Calculated properties

## HfPdSi(010) slab in Pnma, 7.7 Å thin film
DFT-PBEsol results
mean distance to the nearest neighbour: 2.515 Å
distance between the film's outermost nuclei: 6.030 Å
shortest distance between two atoms: 2.387 Å